ZrCoZn5 in P4/mmm; DFT (r2SCAN); density of states within about 0.2 eV of the Fermi level: 0.595 states/eV per atom
BeHgCuSe3 in Imm2, No. 44; hybrid DFT (HSE06) (remark: doubtful: it includes the strain energy of another functional's geometry); formation energy: -0.38 eV/atom
PbTiGe2O7 in C2, No. 5, keeping the CaTiGe2O7 lattice; DFT (r2SCAN) (remark: doubtful); mean electron effective mass: 3.59 m_e
YAgSSe in P21, No. 4, under 2 GPa; hybrid DFT (HSE06); calculated band gap: 1.94 eV
ZnPbHg6Se8 in Pm, No. 6; DFT (r2SCAN); median energy of the optical transitions: 3.489 eV
KNbS3 in Pm-3m; DFT (PBEsol); volume: 22.3 Å³/atom
Au2SnSb in P4/mmm, -1.6% uniaxial strain along [110]; DFT (r2SCAN); lattice constant a: 3.999 Å; lattice constant c: 5.725 Å; density: 11.51 g/cm³; mean distance to the nearest neighbour: 2.802 Å; shortest distance from Sn to its first shell of neighbours: 2.802 Å; longest distance from Sn to its first shell of neighbours: 2.862 Å
AgAu2Pb in Cmc21; DFT (PBEsol); calculated band gap: 0.00 eV